interstitial H near the interface of SiO2 on relaxed Si0.25Ge0.75(001) (0.6 Å into the Si0.25Ge0.75 from interface 2, bonded to 2 Si at charge +1, bonded to 1 Si at charge -1) was studied in HISS (remark: one site in one model; its rebonding leaves an atom further out short of a bond; the same calculation in HSE06 missed its lab check), where its energy of the +1/-1 transition level relative to the valence-band edge of Si0.25Ge0.75 equals 0.44 eV.